Q: What does r2SCAN give for BaPtZn4 (space group Pmma, orthorhombic)?
A: The permittivity at 633 nm (ε1) is -8.4 and the permittivity at 633 nm (ε2) is 11.

Task: estimate the r2SCAN result for Ag2Zn5 (space group R-3m, rhombohedral).
Answer: permittivity at 633 nm (ε1) -20 and permittivity at 633 nm (ε2) 23